a-In-Zn-O (cation ratio In:Zn = 5:1), O atom (bonded to 3 In; 3.46 Å from the defect) at an O vacancy holding one H (charge -1; as H on metal; the missing O was bonded to 3 In; nearest metals In at 1.7 Å, In at 1.9 Å, In at 2.3 Å, Zn at 3.0 Å and In at 3.8 Å) / HSE06 on r²SCAN geometries (remark: such values missed their lab check; a learned potential made the glass; it may ionize in a larger cell; metals trap two of the electrons, and in HSE06 such forms are almost never as stable as charge +1) / quadrupole coupling C_Q of ¹⁷O: 5.54 MHz
a-In-Ga-O (cation ratio In:Ga = 1:1), O atom (bonded to 1 In and 2 Ga; 2.77 Å from the defect) at an O vacancy holding one H (charge -1; as H on metal; the missing O was bonded to 1 In and 2 Ga; nearest metals Ga at 2.0 Å, Ga at 2.2 Å, In at 2.3 Å, In at 2.8 Å and In at 3.5 Å) / HSE06 on r²SCAN geometries (remark: such values missed their lab check; a learned potential made the glass; metals trap two of the electrons, and in HSE06 such forms are almost never as stable as charge +1; includes a lasting rearrangement of the glass) / quadrupole coupling C_Q of ¹⁷O: -5.39 MHz
amorphous In-Zn oxide (In:Zn = 1:5), O atom (bonded to 2 In and 3 Zn; 3.83 Å from the defect) at interstitial H (charge -1; as a hydroxyl; nearest metals Zn at 2.3 Å, Zn at 2.3 Å, Zn at 2.6 Å, In at 2.6 Å and In at 2.6 Å) / r²SCAN (remark: such values missed their lab check; a learned potential made the glass; metals trap two of the electrons, and in HSE06 such forms are almost never as stable as charge +1) / quadrupole coupling C_Q of ¹⁷O: 2.25 MHz / field-gradient asymmetry η: 0.28
amorphous phase of In-Ga-Zn-O with 1:4:1 cation stoichiometry, O atom (bonded to 2 In, 1 Ga and 1 Zn; 3.47 Å from the defect) at an O vacancy holding one H (charge -1; as H on metal; the missing O was bonded to 2 Ga; nearest metals Ga at 1.9 Å, Ga at 2.3 Å, Zn at 2.6 Å, Ga at 2.9 Å and Zn at 3.0 Å) / HSE06 on r²SCAN geometries (remark: such values missed their lab check; a learned potential made the glass; metals trap two of the electrons, and in HSE06 such forms are almost never as stable as charge +1) / quadrupole coupling C_Q of ¹⁷O: -3.52 MHz
a-In-Ga-O (cation ratio In:Ga = 3:1), O atom (bonded to 3 In and 1 Ga at 2.05 to 2.16 Å), quenched sample no. 6, free of defects / r²SCAN (remark: such values missed their lab check; a learned potential made the glass) / quadrupole coupling C_Q of ¹⁷O: -1.80 MHz / field-gradient asymmetry η: 0.52
a-Ga-Zn-O (cation ratio Ga:Zn = 2:1), O atom (bonded to 2 Ga and 1 Zn; 3.08 Å from the defect) at an O vacancy holding two H (charge +2; as one H on metal and a hydroxyl; the missing O was bonded to 2 Ga and 1 Zn; nearest metals Zn at 1.7 Å, Ga at 1.8 Å, Ga at 3.1 Å, Ga at 3.3 Å and Ga at 3.3 Å) / LAK on r²SCAN geometries (remark: such values missed their lab check; a learned potential made the glass; includes a lasting rearrangement of the glass) / quadrupole coupling C_Q of ¹⁷O: 3.70 MHz
a-In-Ga-O (cation ratio In:Ga = 2:1), O atom (bonded to 3 In and 1 Ga; 3.99 Å from the defect) at an O vacancy (charge 0; the missing O was bonded to 3 In; nearest metals In at 1.7 Å, In at 2.0 Å, In at 2.2 Å, In at 3.2 Å and In at 3.3 Å) / HSE06 on r²SCAN geometries (remark: such values missed their lab check; a learned potential made the glass) / quadrupole coupling C_Q of ¹⁷O: -2.13 MHz
a-In-Zn-O (cation ratio In:Zn = 2:1), O atom (bonded to 3 In and 1 Zn; 2.70 Å from the defect) at interstitial H (charge -1; as H on metal; nearest metals Zn at 1.7 Å, In at 1.9 Å, In at 2.7 Å, In at 3.1 Å and In at 3.2 Å) / r²SCAN (remark: such values missed their lab check; a learned potential made the glass; usually not the lowest form at this charge) / quadrupole coupling C_Q of ¹⁷O: 3.68 MHz / field-gradient asymmetry η: 0.62
amorphous phase of In-Ga-Zn-O with 2:3:1 cation stoichiometry, O atom (bonded to 3 In and 1 Ga at 1.91 to 2.39 Å), quenched sample no. 5, free of defects / HSE06 on r²SCAN geometries (remark: such values missed their lab check; a learned potential made the glass; the sign means little, as η is near 1) / quadrupole coupling C_Q of ¹⁷O: 4.07 MHz
a-In-Ga-O (cation ratio In:Ga = 1:5), O atom (bonded to 1 In and 2 Ga; 3.22 Å from the defect) at an O vacancy (charge 0; the missing O was bonded to 3 Ga; nearest metals Ga at 1.5 Å, Ga at 1.7 Å, Ga at 1.9 Å, Ga at 3.6 Å and Ga at 3.6 Å) / r²SCAN (remark: such values missed their lab check; a learned potential made the glass) / quadrupole coupling C_Q of ¹⁷O: 5.27 MHz / field-gradient asymmetry η: 0.16
amorphous In-Ga oxide (In:Ga = 1:2), O atom (bonded to 2 In and 1 Ga; 3.79 Å from the defect) at interstitial H (charge -1; as a hydroxyl; nearest metals In at 2.5 Å, In at 2.5 Å, Ga at 2.5 Å, Ga at 2.6 Å and In at 2.6 Å) / LAK on r²SCAN geometries (remark: such values missed their lab check; a learned potential made the glass; metals trap two of the electrons, and in HSE06 such forms are almost never as stable as charge +1) / quadrupole coupling C_Q of ¹⁷O: 4.66 MHz
amorphous In-Ga-Zn oxide (In:Ga:Zn = 3:2:1), O atom (bonded to 1 Ga and 2 Zn; 3.48 Å from the defect) at an O vacancy holding one H (charge +1; as H on metal; the missing O was bonded to 1 In, 1 Ga and 1 Zn; nearest metals Ga at 1.8 Å, In at 2.1 Å, Zn at 2.3 Å, Ga at 3.1 Å and In at 3.7 Å) / r²SCAN (remark: such values missed their lab check; a learned potential made the glass) / quadrupole coupling C_Q of ¹⁷O: 5.00 MHz / field-gradient asymmetry η: 0.59
a-Ga-Zn-O (cation ratio Ga:Zn = 1:1), O atom (bonded to 2 Ga and 2 Zn; 3.35 Å from the defect) at interstitial H (charge +1; as a hydroxyl; nearest metals Ga at 2.4 Å, Zn at 2.4 Å, Ga at 2.7 Å, Ga at 2.7 Å and Zn at 2.9 Å) / r²SCAN (remark: such values missed their lab check; a learned potential made the glass; includes a lasting rearrangement of the glass) / quadrupole coupling C_Q of ¹⁷O: 4.09 MHz / field-gradient asymmetry η: 0.14
amorphous In-Ga-Zn oxide (In:Ga:Zn = 10:1:1), O atom (bonded to 2 In and 1 Ga; 3.38 Å from the defect) at interstitial H (charge -1; as H on metal; nearest metals In at 1.8 Å, In at 2.8 Å, Zn at 2.9 Å, Ga at 3.2 Å and In at 3.2 Å) / LAK on r²SCAN geometries (remark: such values missed their lab check; a learned potential made the glass; usually not the lowest form at this charge; includes a lasting rearrangement of the glass) / quadrupole coupling C_Q of ¹⁷O: 4.65 MHz
amorphous phase of In-Ga-Zn-O with 2:1:2 cation stoichiometry, O atom (bonded to 1 In and 2 Zn; to 1 In, 1 Ga and 2 Zn without the defect; 2.60 Å from the defect) at interstitial H (charge +1; as a hydroxyl; nearest metals Zn at 2.3 Å, Ga at 2.5 Å, Zn at 2.5 Å, In at 2.7 Å and Ga at 2.9 Å) / r²SCAN (remark: such values missed their lab check; a learned potential made the glass) / quadrupole coupling C_Q of ¹⁷O: -2.74 MHz / field-gradient asymmetry η: 0.42
amorphous phase of In-Ga-Zn-O with 1:1:4 cation stoichiometry, O atom (bonded to 1 In, 1 Ga and 1 Zn at 1.86 to 2.03 Å), quenched sample no. 5, free of defects / HSE06 on r²SCAN geometries (remark: such values missed their lab check; a learned potential made the glass) / quadrupole coupling C_Q of ¹⁷O: 4.76 MHz
a-InGaZnO4 cooled at a rate of 270 × 10¹² K/s, O atom (bonded to 3 In and 1 Zn; 2.78 Å from the defect) at interstitial H (charge -1; as a hydroxyl; nearest metals In at 2.4 Å, In at 2.6 Å, Zn at 2.6 Å, Zn at 2.8 Å and Ga at 2.9 Å) / LAK on r²SCAN geometries (remark: such values missed their lab check; a learned potential made the glass; it may ionize in a larger cell; metals trap two of the electrons, and in HSE06 such forms are almost never as stable as charge +1; includes a lasting rearrangement of the glass) / quadrupole coupling C_Q of ¹⁷O: 3.38 MHz
a-In-Zn-O (cation ratio In:Zn = 1:3), O atom (bonded to 1 In and 3 Zn; 3.85 Å from the defect) at interstitial H (charge -1; as H on metal; nearest metals Zn at 1.6 Å, Zn at 1.7 Å, Zn at 2.8 Å, Zn at 3.1 Å and Zn at 3.2 Å) / LAK on r²SCAN geometries (remark: such values missed their lab check; a learned potential made the glass; usually not the lowest form at this charge; includes a lasting rearrangement of the glass) / quadrupole coupling C_Q of ¹⁷O: 1.89 MHz
amorphous In2O3, O atom (bonded to 3 In at 2.05 to 2.15 Å), defect-free, quenched sample 6 / r²SCAN (remark: such values missed their lab check; a learned potential made the glass) / quadrupole coupling C_Q of ¹⁷O: 5.07 MHz / field-gradient asymmetry η: 0.42
amorphous phase of In-Ga-Zn-O with 2:1:3 cation stoichiometry, O atom (bonded to 1 In, 1 Ga and 1 Zn; 2.95 Å from the defect) at an O vacancy holding one H (charge -1; as H on metal; the missing O was bonded to 2 In, 1 Ga and 1 Zn; nearest metals In at 2.0 Å, In at 2.2 Å, Zn at 2.5 Å, Ga at 3.0 Å and Zn at 3.1 Å) / r²SCAN (remark: such values missed their lab check; a learned potential made the glass; metals trap two of the electrons, and in HSE06 such forms are almost never as stable as charge +1) / quadrupole coupling C_Q of ¹⁷O: 5.43 MHz / field-gradient asymmetry η: 0.45
a-In-Zn-O (cation ratio In:Zn = 1:2), O atom (bonded to 2 In and 2 Zn; 3.35 Å from the defect) at an O vacancy (charge 0; the missing O was bonded to 2 In and 2 Zn; nearest metals Zn at 2.1 Å, Zn at 2.2 Å, In at 2.3 Å, In at 2.6 Å and Zn at 3.3 Å) / r²SCAN (remark: such values missed their lab check; a learned potential made the glass) / quadrupole coupling C_Q of ¹⁷O: 2.86 MHz / field-gradient asymmetry η: 0.86
a-Ga-Zn-O (cation ratio Ga:Zn = 1:2), O atom (bonded to 1 Ga and 2 Zn; 3.24 Å from the defect) at an O vacancy holding one H (charge -1; as H on metal; the missing O was bonded to 1 Ga and 2 Zn; nearest metals Zn at 1.3 Å, Zn at 2.0 Å, Ga at 2.7 Å, Ga at 3.2 Å and Ga at 3.4 Å) / HSE06 on r²SCAN geometries (remark: such values missed their lab check; a learned potential made the glass; metals trap two of the electrons, and in HSE06 such forms are almost never as stable as charge +1; the sign means little, as η is near 1) / quadrupole coupling C_Q of ¹⁷O: 4.97 MHz
amorphous phase of In-Ga-Zn-O with 3:1:1 cation stoichiometry, O atom (bonded to 2 In and 1 Ga; 2.81 Å from the defect) at an O vacancy with one H 2.8 Å away (charge -1; as H on metal; the missing O was bonded to 3 In; the metals nearest to the vacant site are In at 1.6 Å, In at 1.8 Å, In at 2.3 Å, In at 3.2 Å and Ga at 3.6 Å) / r²SCAN (remark: such values missed their lab check; a learned potential made the glass; it may ionize in a larger cell; metals trap two of the electrons, and in HSE06 such forms are almost never as stable as charge +1) / quadrupole coupling C_Q of ¹⁷O: 4.00 MHz / field-gradient asymmetry η: 0.79
amorphous phase of In-Ga-Zn-O with 5:1:3 cation stoichiometry, O atom (bonded to 2 In and 1 Zn; to 3 In and 1 Zn without the defect; 3.06 Å from the defect) at interstitial H (charge -1; as a hydroxyl; nearest metals In at 2.5 Å, In at 2.6 Å, In at 2.6 Å, Ga at 2.7 Å and Zn at 3.0 Å) / HSE06 on r²SCAN geometries (remark: such values missed their lab check; a learned potential made the glass; it may ionize in a larger cell; metals trap two of the electrons, and in HSE06 such forms are almost never as stable as charge +1; the sign means little, as η is near 1) / quadrupole coupling C_Q of ¹⁷O: 2.63 MHz